Calculated properties

HSE06 on r2SCAN+rVV10 geometries predicts that a 3-layer stack of InSe in AbbA BccB CaaC stacking (sites lettered from the bottom, anions in capitals, in an applied vertical field D/ε0, positive upward, atoms held fixed) (remark: not checked against measurements) has an out-of-plane electronic polarisability per unit area over ε_0 (gradient of the potential step against field) of 21.45 Å.